First-principles data

HSE06 run on Ni₁₀SiGe [#2] (remark: doubtful) finished: ΔH_mix relative to Ni₅Si (C2/m) and Ni₅Ge (C2/m) = 0.012 meV per atom